DFT results

* Si3TeO9 in P6_3/m, (10-10) facet: r2SCAN surface energy γ 1.16 J/m^2